DFT results

Task: estimate the r2SCAN+rVV10 result for the reaction Hf-O + CH3OH → Hf-OCH3 + H-O of one molecule with one Hf-O bond in amorphous HfO2 (at one 2.2 Å bond picked as typical, with the attacked Hf bonded to 8 O, and the leaving O to 3 Hf at angles of 103° and 144° to the bond, at the transition state) (remark: a learned potential made the glass; other bonds change too; the attacked bond doesn't fully break).
Answer: imaginary-mode wavenumber with the rest of the host held rigid 435 cm-1, d(Hf–O) between the attacked and leaving atoms 2.32 Å, interatomic distance from the attacked Hf center to the O of the reacting molecule 2.32 Å, O(molecule)–H(transferred) distance 1.08 Å and distance of the transferred hydrogen atom from the leaving oxygen atom 1.43 Å

Q: What does DFT-PBEsol give for a single Ru adatom on a pseudomorphic two-layer Ag film on Ru(0001) (remark: the same calculation in r2SCAN+rVV10 missed its lab check on metal adatoms; the adatom is metastable, as it's lower once it enters or rearranges the surface; the added element's arrangement is assumed)?
A: The adsorption energy relative to the free atom (negative = bound) is -3.136 eV.

Task: estimate the transition-state theory on ωB97M-V//PBE0-D3(BJ) result for the gas-phase reaction Hf(NMe2)3(NEtMe) → HfH(NMe2)3 + MeN=CHMe (remark: not checked against measurements; the saddle lies below the separated products).
Answer: log10 of the high-pressure-limit rate constant in s⁻¹ at 200 °C -4.8, log10 of the high-pressure-limit rate constant in s⁻¹ at 300 °C -1.7 and log10 of the high-pressure-limit rate constant in s⁻¹ at 400 °C 0.6

Task: estimate the LDA + Kubo-Greenwood on PBEsol geometries result for random substitution of silicon by rhodium in orthorhombic rhodium silicide (RhSi) (#62) (mean over directions with stationary atoms, defect-to-lattice-site ratio 3.0:100, or 6% of the silicon positions) (remark: not checked against measurements; the host has few or slow carriers, so it may be off severalfold; a cell changed shape, which a film might not allow).
Answer: ρ_0 220 μΩ-cm and specific residual resistivity of the defects ρ_0/c 73 μΩ cm per % of sites

Q: What does r2SCAN+rVV10 give for Pt_5 cluster on monolayer MoS2 (most stable structure that is 3D or stands on the surface)?
A: The shortest Pt-Pt bond length in the cluster is 2.55 Å, the distance to the nearest surface S atom is 2.16 Å, the overall charge state of the cluster from Bader charge analysis is 0.01 e, the net Hirshfeld spin moment of the cluster is 1.8 μ_B and the E_adh (vs. isolated cluster at its as-adsorbed geometry, positive if bound) is 5.70 eV.

Task: estimate the rev-vdW-DF2 result for an ordered monolayer of the silanetriol C12H12O3Si (O-H* + R-Si(OH)3 → O-Si(OH)2R* + H2O, R = biphenyl-4-yl) on β-Si3N4(0001) with 6.0 OH and 6.0 NH per nm² (4 molecules per nm², 2 per cell) (remark: the silanes aren't cross-linked).
Answer: average number of bonds formed with the substrate 1 per molecule and mean d(Si_mol–O_surf) 1.65 Å

Task: estimate the rev-vdW-DF2 result for solid Ti(C8H9)(C7H7) (C8H9 has SMILES C=CCc1ccc[cH-]1, C7H7 has SMILES C1=CC=C[CH-]C=C1) (hypothetical molecular solid isotypic with the zirconium analogue, ordered approximant of a disordered crystal, P21/c, Z(primitive) = 4).
Answer: mass per unit volume 1.402 g/cm3 and unique-axis lattice constant 7.810 Å

Q: What does DD-PBE0 on r2SCAN geometries give for an interstitial Ga atom in amorphous hydrogenated silicon carbonitride, a-SiCN:H, containing 39 at.% H (in charge state +3, E_F = (E_VBM + E_CBM)/2, averaged over the most favourable site per cell) (remark: not checked against measurements; the glass is a bond-switching model; the glass settled further in some cells)?
A: The E_sol vs. isolated Ga atom is 3.13 eV.

Q: What does r2SCAN+rVV10 give for Pca2_1 HfO2:(La,Y) with 6.25% La and 6.25% Y on the cation sublattice and 3.12% charge-compensating V_O on the O sublattice (stress-free, one Hf28La2Y2O62 SQS, monodomain, 1 = long axis, 3 = polarization direction with fluorite as the nonpolar reference) (remark: not checked against measurements)?
A: The elastic stiffness coefficient c11 (Voigt notation) is 362 GPa, the elastic stiffness coefficient c22 (Voigt notation) is 384 GPa, the elastic stiffness coefficient c33 (Voigt notation) is 387 GPa, the elastic stiffness coefficient c23 (Voigt notation) is 136 GPa, the elastic stiffness coefficient c13 (Voigt notation) is 122 GPa and the elastic stiffness coefficient c12 (Voigt notation) is 150 GPa.

Task: estimate the CCSD(T)//ωB97X-D3(BJ) result for the gas-phase dissociation La(OMe)2 → La(OMe) + OCH3 (remark: not checked against measurements).
Answer: BDE(0 K) 4.56 eV

Task: estimate the DD-RSH-CAM result for Si on O's site in B-Ta2O5 (C2/c) (on the 4e site with 2 Ta neighbours at a mean 1.91 Å).
Answer: nearest-neighbour Si–O distance, charge state -2 1.75 Å and off-center displacement of Si (charge state -2) 1.47 Å

Q: What does transition-state theory on ωB97M-V//r2SCAN+rVV10 give for MoO2Cl2 adsorbed on a full inhibitor layer of acetic acid (bound by AcOH + OH* → C2H3O2* + H2O; 3.4 per nm²) on amorphous SiO2 with 4.1 OH per nm² (1.45 nm² cell) (remark: not checked against measurements; one patch of a glass that a learned potential made; the slab has a lower form; with estimated vibrations)?
A: The Arrhenius parameter E_a of molecular desorption at 400 °C is 0.79 eV, the log10 of the rate constant for non-dissociative desorption in s⁻¹ at 250 °C is 10.2, the log10 of the rate constant for non-dissociative desorption in s⁻¹ at 400 °C is 11.9 and the log10 of the rate constant for non-dissociative desorption in s⁻¹ at 550 °C is 13.0.

Task: estimate the r2SCAN+rVV10//rev-vdW-DF2 result for RhCl on CO-precovered Rh(211) (5.6 CO/nm²) (surface cell area 1.07 nm²) (remark: the same calculation in rev-vdW-DF2 missed its lab check on clean surfaces; the slab's lower magnetic state isn't used).
Answer: formation energy w.r.t. Rh(s) + HCl(g) + H2(g) -0.92 eV and shift in adsorption energy vs. the clean surface (positive if weaker) 0.46 eV

Q: What does RPBE//rev-vdW-DF2 give for CH2NH(ads) → CHNH(ads) + H(ads) on HfN(100) with mixed Hf/N termination (remark: not checked against measurements; the program warned about an electronic state)?
A: The energy of reaction with all species adsorbed separately is 0.15 eV.

Task: estimate the scalar-relativistic LDA result for an isolated pair of neutral Mg and Xe atoms (lowest electronic state found, relative to the separate atoms) (remark: not checked against measurements).
Answer: energy relative to the separated atoms at R = 3 Å 0.208 eV, energy relative to the separated atoms at R = 3.25 Å 0.056 eV, energy relative to the separated atoms at R = 3.5 Å -0.018 eV, energy relative to the separated atoms at R = 3.75 Å -0.047 eV and energy relative to the separated atoms at R = 4 Å -0.054 eV

Q: What does r2SCAN+rVV10 give for the reaction N-AlMeCl* + H → N-AlCl(CH2)* + H2 (hydrogen abstraction by a radical; following N-H* + AlMe2Cl → N-AlMeCl* + CH4; the grafted Al is bonded to one N and one NH2 of the surface) on NH2/H-terminated AlN(10-10) (one NH2 per surface Al, one H per surface N) (0.93 nm² supercell)?
A: The E_HOMO − E_vac of the slab before the reaction step is -5.77 eV, the vacuum-aligned lowest empty level of the slab before the surface reaction is -1.59 eV and the outward dipole moment of the cell at the transition state relative to the unreacted surface is -0.11 e Å.

Q: What does ωB97M-V//ωB97X-D3(BJ) give for the gas-phase dissociative electron attachment e⁻ + HSO2 → S(O)H + O⁻ (remark: not checked against measurements)?
A: The thermochemical reaction threshold ΔE(0 K) is 2.26 eV.

Q: What does r2SCAN+rVV10 give for the reaction AlCl3(NH3)* + 3 H* (on O) → Al vacancy holding 3 H + AlCl3(NH3)(g) at a top Al atom (originally bonded to 3 O) on bare a-Al2O3 (1.11 nm² surface cell) (remark: not checked against measurements; a state may be metastable; one patch of a glass that a learned potential made)?
A: The energy to desorb the etch product is 2.51 eV.

Q: What does ωB97M-V//ωB97X-D3(BJ) give for the SH⁻ + PH2 fragmentation channel of gas-phase PH2(SH)⁻ (remark: not checked against measurements)?
A: The energy of dissociation at 0 K is 0.59 eV.

Q: What does r2SCAN+rVV10 give for a regular Si-N bond near the interface of Si2N2O on Si(001) (2.2 Å into the amorphous Si2N2O from interface 1, total charge 0, reaction: Si-N + H2 → Si-H + H-N) (remark: one path at one site in one model; not checked against measurements)?
A: The E_TS − E_IS is 0.84 eV, the back-reaction barrier, E_b,rev is 1.67 eV and the reaction energy is -0.82 eV.

Task: estimate the DFT-r2SCAN result for the Σ21 (4-21)[11-2] symmetric tilt grain boundary in diamond-cubic Ge (remark: not checked against measurements).
Answer: W_sep 1.70 J/m2

Task: estimate the LAK on r2SCAN geometries result for an In atom (neighbours O at 2.03, 2.11, 2.13 and 2.18 Å; nearest metal In at 3.23 Å; 2.34 Å from the defect) at an O vacancy (charge +1; the missing O was bonded to 3 In; nearest metals In at 2.0 Å, In at 2.0 Å, In at 2.3 Å, Zn at 3.4 Å and Zn at 3.5 Å) in amorphous indium-zinc oxide (5:1 In:Zn) (remark: a learned potential made the glass; it may ionize in a larger cell; this form is never the stable one in HSE06).
Answer: s-projected atomic spin population (PAW sphere) 0.012 electrons, p-orbital spin population in the atom's PAW sphere 0.002 electrons and local d spin magnetization in the PAW sphere 0.004 electrons

Q: What does PBEsol ΔSCF on r2SCAN geometries give for Ge replacing Zn in zincite (zinc oxide) (charge +2, atom: Zn with 4 O at 1.93 to 2.11 Å, 3.3 Å from the defect) (remark: such values missed their lab check, which had only other elements)?
A: The ΔE_B(Zn 2p) relative to the perfect crystal is 1.01 eV.

Q: What does TASK on r2SCAN+rVV10 geometries give for a shorted capacitor of wurtzite Al0.67Sc0.33N (0001) on Ti-ended TiN(111) and under Al(111) (8 cation planes thick, ordered alloy with zigzag chains of the rarer cation, rock-salt TiN and fcc Al strained to fit the film, abrupt single-domain model, polarized toward the top interface) (remark: not checked against measurements; the bottom electrode is strained by up to 5.6%)?
A: The out-of-plane internal field E_int in the film (positive if parallel to the polarization) is 3.6 MV/cm.

Q: What does scalar-relativistic Hartree-Fock give for an isolated pair of neutral Mn and Kr atoms (lowest electronic state found, classical scattering by the repulsive part of the potential, by centre-of-mass energy) (remark: not checked against measurements)?
A: The diffusion cross-section Q⁽¹⁾ at E = 100 eV is 4.15 Å², the diffusion cross-section Q⁽¹⁾ at E = 300 eV is 2.46 Å², the diffusion cross-section Q⁽¹⁾ at E = 1000 eV is 1.29 Å² and the diffusion cross-section Q⁽¹⁾ at E = 3000 eV is 0.638 Å².

Q: What does DD-PBE0 on HSE06 geometries give for the In vacancy in bixbyite indium oxide (charge +1, spin 1, on the In site with 6 O at a mean 2.19 Å, about C1 symmetry, nucleus: In with 6 O at 2.11 to 2.23 Å, 2.18 Å from the atom with the most spin) (remark: a lower, rearranged state exists; the state is in doubt; the isotropic part lacks core polarization)?
A: The ¹¹⁵In isotropic hyperfine constant is -41.8 MHz and the anisotropic ¹¹⁵In hyperfine interaction constant b (A∥ = a + 2b) is -0.96 MHz.

Q: What does RPBE on rescaled r2SCAN geometries give for fluorine trapped by the gold vacancy in cubic purple plague (AuAl2) (#225) (vacancy creation plus F insertion beside 2 Al, HF dissociating to supply F and give off H2, removed Au at the pure element's chemical potential) (remark: not checked against measurements)?
A: The energy of solution ΔE_sol (ZPE not included) is 2.19 eV and the dissolution energy with r2SCAN zero-point correction is 2.14 eV.

Q: What does ωB97M-V//ωB97X-D3(BJ) give for gaseous Zr(OMe)3(SMe) (name: (methanethiolato)trimethoxozirconium) (remark: not checked against measurements; the ion is at best metastable)?
A: The anion vertical electron detachment energy (VEDE) is 1.16 eV.

Q: What does ωB97M-V/SMD//B3LYP-D4 give for the second intermediate in the aqueous cleavage of the Si-N bond of Si(NH2)2F-NHSiH3 (a cluster model of silicon nitride) by water (6 further explicit waters, in pure water, associative path; at this point: adduct)?
A: The WBI of the Si–N bond to the leaving group is 0.79, the net atomic charge of the silicon centre from intrinsic atomic orbitals is 1.81 e, the IAO charge on the leaving N is -1.18 e and the Wiberg bond order of the new Si–O bond is 0.42.

Task: estimate the r2SCAN+rVV10 result for antipolar Pbca HfO2 doped with 6.25 cat.% Si that successively fills adjacent cation planes perpendicular to the b axis of the polar phase (Hf30Si2O64 supercell, cell shape and volume relaxed to zero stress).
Answer: cell volume divided by the number of cation sites 32.51 Å3

Task: estimate the r2SCAN-D4//ωB97X-D3(BJ) result for the gas-phase DEA reaction MnO3Cl + e⁻ → MnO3⁻ + Cl (remark: not checked against measurements; the double hybrid and the other functionals disagree).
Answer: thermochemical reaction threshold ΔE(0 K) -0.32 eV

Q: What does DFT-r2SCAN give for interstitial H next to interstitial H in ZrSiO4 (I41/amd) (in its lowest form at each charge) (remark: not checked against measurements)?
A: The lowest eigenvalue of the elastic dipole tensor in charge state 0 (positive for lattice expansion) is 1.0 eV, the intermediate principal elastic dipole component, charge 0 (sign convention: positive = expansive) is 3.2 eV and the largest principal value of the elastic dipole tensor in charge state 0 (positive for lattice expansion) is 9.0 eV.